the reaction cyclo[CCCHCH(O)CHCH]* + O* → cyclo[CCCHCCH(O)CH]* + OH* on Ir(100)
functional: harmonic transition-state theory on RPBE//rev-vdW-DF2
log10(k_f/s⁻¹) at 200 °C, per site at unit coverages: -3.4
log10(k_f/s⁻¹) at 300 °C, per site at unit coverages: -0.6
log10(k_f/s⁻¹) at 400 °C, per site at unit coverages: 1.5
log10 k_b (s⁻¹ per site, unit coverages) at 300 °C: 7.5

potassium interstitial in amorphous Ta3N5, defect charge +1, energetically preferred site of each cell, arithmetic mean over cells
functional: r2SCAN
remark: this method missed its lab check; a learned potential made the glass
shortest K–X distance (X = any atom): 2.50 Å

C-type Y2O3, Si-Zr pair (SiY–ZrY), charge -2, C1 symmetry, atom: the defect's Si, with 2 O as neighbours
functional: r2SCAN
on-site IFC along the stiffest principal axis (rest of the lattice fixed): 18.1 eV/Å²
on-site force constant along the intermediate principal axis (all other atoms fixed): 14.1 eV/Å²
on-site force constant along the softest direction (all other atoms fixed): 5.01 eV/Å²

N vacancy with added 2 H near the interface of pseudomorphic Al0.25Ga0.75N on GaN(0001), 1.0 Å into the Al0.25Ga0.75N from interface 1, the Ga face, (0001), of GaN against Al0.25Ga0.75N
functional: r2SCAN
remark: one site in one model; the same calculation in HSE06 missed its lab check
E(+3/+1) − E_V, with E_V of GaN: 0.38 eV

gaseous IrCp(CO)(NCMe), name: (acetonitrile)(carbonyl)(cyclopentadienyl)iridium
functional: binary-encounter-Bethe (BEB) theory on Hartree-Fock orbitals with an ωB97M-V threshold
remark: not checked against measurements
total ionisation cross section σ_ion for 50 eV electrons: 22.7 Å²
total ionisation cross section σ_ion for 70 eV electrons: 24.4 Å²
total ionisation cross section σ_ion for 100 eV electrons: 24.1 Å²
total ionisation cross section σ_ion for 200 eV electrons: 19.6 Å²
total ionisation cross section σ_ion for 500 eV electrons: 11.7 Å²
total ionisation cross section σ_ion for 1000 eV electrons: 7.17 Å²

bare bixbyite In2O3(111), C atom (bonded to 3 H and N; 4.9 Å above the adsorbate-free surface's top heavy atom; one of 2 alike) of intact adsorbed Hf(NEtMe)4, coverage 0.56 per nm²
functional: r2SCAN ΔSCF on r2SCAN+rVV10 geometries
remark: its lab check passed, but had no case like this
C 1s core-level binding energy (CLBE, from the surface's pre-adsorption vacuum level, aligned to one measured peak): 290.62 eV

second intermediate in the aqueous cleavage of the Si-O bond of Si(OSiH3)2(O⁻)-OSiH3 (a cluster model of SiO2 in an alkali) by HF with H3O⁺, 3 further explicit waters, etchant at 1 mol/L, its parts already together, associative path; at this point: adduct
functional: B3LYP-D4/C-PCM
Si–O distance to the leaving group: 1.867 Å
internuclear separation R(Si–F) of the new bond: 1.708 Å
angle subtended at the central atom by the added group and the leaving group: 177 deg

4H-SiC, Mg atom occupying a Si lattice site (MgSi), 4H polytype, charge +1, C3v symmetry, atom: the defect's Mg, with 4 C as neighbours
functional: r2SCAN
largest wavenumber from the one-atom partial Hessian (rest of the lattice frozen): 348 cm^-1
middle principal Einstein frequency of the atom with the rest of the lattice held fixed: 344 cm^-1
Einstein-oscillator wavenumber ν̃_E for one atom vibrating along its axis of smallest force constant in an otherwise rigid lattice: 305 cm^-1

tetragonal WSi2 (space group I4/mmm), diffusion of interstitial C, transition state (highest barrier) for (001) in-plane diffusion, C surrounded by 2 Si and 2 W, host Si off its lattice positions
functional: r2SCAN
shortest carbon-silicon distance: 1.72 Å
shortest carbon-tungsten distance: 2.03 Å
distance from C to the nearest ideal Si lattice site (vacant): 1.01 Å
jump length λ of the carbon atom: 1.16 Å

amorphous mixed oxide of indium, gallium and zinc in the atomic proportions 2:3:1, In atom (bonded to 6 O; 2.94 Å from the defect) at an O vacancy with one H 4.2 Å away (charge -1; as H on metal; the missing O was bonded to 2 In and 2 Ga; the metals nearest to the vacant site are In at 1.6 Å, Zn at 1.8 Å, Ga at 1.9 Å, Ga at 3.1 Å and Ga at 3.6 Å)
functional: LAK on r2SCAN geometries
remark: such values missed their lab check, which had only other elements; a learned potential made the glass; it may ionize in a larger cell; metals trap two of the electrons, and in HSE06 such forms are almost never as stable as charge +1
¹¹⁵In NQCC (C_Q): 144 MHz

adsorbed AlI2 on θ-CuAl2(101) with mixed Al/Cu termination
functional: rev-vdW-DF2
shortest adsorbate-to-substrate Al–Cu bond distance: 2.35 Å
shortest adsorbate-surface Al-Al bond length: 2.75 Å
shortest adsorbate-to-substrate I–Al bond distance: 3.00 Å
d_max(Al-I) within the adsorbate: 2.64 Å

polar orthorhombic (Pca21) ZrO2 with V on 3.12% of the cation sites and N on 1.56% of the anion sites, stress-free, one quasi-random Zr31VO63N cell
functional: HSE06
remark: not checked against measurements
calculated E_gap (counting any defect levels): 4.0 eV

amorphous GaZnO_x (Ga/Zn = 1/5), O atom (neighbours Ga at 1.84 Å (which has 4 O), Zn at 1.98 Å (4 O), Zn at 2.00 Å (4 O)), quenched sample no. 7, free of defects, convolved with a 1 eV broadening function, energies calibrated on the observed peak of ZnO
functional: LAK with a full core hole on r2SCAN geometries
remark: such values missed their lab check; a learned potential made the glass
O K-edge absorption onset at a cross section of 0.25 Mb: 532.01 eV
E_centroid (O K-edge XAS, 528–548 eV): 538.52 eV
O K-edge NEXAFS peak position (1st of 2): 536.4 eV
O K-edge absorption peak energy (2nd of 2 peaks): 547.1 eV

monoclinic HfO2 (space group P2_1/c), W-Y pair (WHf–YHf), charge 0, spin 1/2, about C1 symmetry, nucleus: Hf with 7 O at 2.04 to 2.33 Å, 3.42 Å from the atom with the most spin
functional: HSE06
spin density integrated over the atom's Voronoi cell: 0.007 electrons
N_d↑ − N_d↓ in the atom's PAW sphere: 0.007 electrons

orthorhombic NiSi (space group Pnma), Ni self-interstitial (Ni_i)
functional: r2SCAN
remark: this method missed its lab check on diffusion in compounds; the path runs obliquely to this direction
migration energy along a: 2.09 eV
E_a for diffusion ∥ a, including the formation energy, stoichiometric material at 300 °C: 3.43 eV

a single Pt adatom on monolayer 1T-PtSe2
functional: rev-vdW-DF2
remark: the same calculation in r2SCAN+rVV10 missed its lab check on barriers
lowest hopping diffusion barrier: 0.086 eV

amorphous mixed oxide of indium, gallium and zinc in the atomic proportions 3:1:1, In atom (with a share of the trapped electrons; neighbours O at 2.14, 2.15, 2.23 and 2.41 Å; nearest metal In at 2.85 Å; 4.0 Å from the defect) at interstitial H (charge -1; as a hydroxyl; nearest metals Zn at 2.3 Å, In at 2.5 Å, Zn at 2.5 Å, In at 2.7 Å and In at 3.0 Å)
functional: r2SCAN
remark: such values missed their lab check, which had only other elements; a learned potential made the glass; metals trap two of the electrons, and in HSE06 such forms are almost never as stable as charge +1
¹¹⁵In NQCC (C_Q): -304 MHz
EFG asymmetry parameter η: 0.49

gas-phase abstraction Co(Me-amd)2 + OH → Co(CH3NC(CH3)NCH2)(Me-amd) + H2O, Me-amd: N,N'-dimethylacetamidinate
functional: ωB97X-D3(BJ)
remark: spin-contaminated
q_Hirshfeld(Co) in product 1: 0.28 e

bilayer of MoSiGeN4 (N-Si-N-Mo-N-Ge-N from the bottom) midway between AbBcBbA BaAcAaB and AbBcBbA CbBaBbC stacking, stacking sequence read from the bottom up, capital letters denote anions
functional: optB86b-vdW
remark: not checked against measurements
relative energy with respect to AbBcBbA BaAcAaB stacking: 33.48 meV per unit cell
vertical distance between the nearest atomic planes of adjacent layers: 3.023 Å
dipole potential step (upper vacuum relative to lower vacuum): -1059.5 mV

Ta_2 on clean Si(100)-p(2×2) with buckled dimers, minimum-energy configuration found, non-reacted with the surface
functional: HSE06+D3(BJ)//r2SCAN+rVV10
remark: the same calculation in r2SCAN+rVV10 missed its lab check; may include a change of the surface itself; the intact adatom is only metastable; rests on an intact structure that is metastable against reacting with the surface
binding energy per atom relative to isolated adatoms (positive = bound): -0.08 eV
E_detach (one atom to an isolated adatom): -0.16 eV

H-decorated N dangling bond with two Si neighbours near the interface of Si3N4 on the polar surfaces of Al0.25Ga0.75N, 2.6 Å from the N-face Al0.25Ga0.75N (000-1) interface (interface 2) into the amorphous Si3N4
functional: r2SCAN
remark: one site in one model; this method missed its lab check
N–H separation at charge state 0: 1.021 Å
harmonic-approximation N-H stretch wavenumber ν̃ at q = 0: 3331 cm^-1
anharmonic ν(N-H), q = 0: 3120 cm^-1
harmonic N-D stretch wavenumber at charge state 0: 2434 cm^-1
anharmonic N-D LVM wavenumber, q = 0: 2321 cm^-1

tin in place of an tungsten atom in amorphous WSi2, average over sites
functional: RPBE on r2SCAN geometries
remark: not checked against measurements; a learned potential made the glass; sites were chosen for an easy hop of the host's atom
energy barrier for hopping into an adjacent W vacancy: 0.74 eV

EtOH adsorbed on diamond(111), with one H on each top C atom, coverage 1.14 per nm², intact
functional: RPBE-D3//r2SCAN+rVV10
remark: not checked against measurements
adsorption energy, negative when adsorption is favourable: -0.23 eV

Al(CH3)2Cl* → Al(CH3)2* + Cl* on the Al-terminated RuAl(100) surface with 1.9 PF3/nm² preadsorbed, lateral cell area: 1.07 nm²
functional: harmonic transition-state theory on rev-vdW-DF2
remark: this method missed its lab check on clean surfaces' barriers; an adsorbed state may be short-lived; may be too fast, as any rise to the separated fragments isn't counted
log10 k_f(200 °C) in s⁻¹: 8.4
log10 k_f(300 °C) in s⁻¹: 9.2
log10 k_f(400 °C) in s⁻¹: 9.8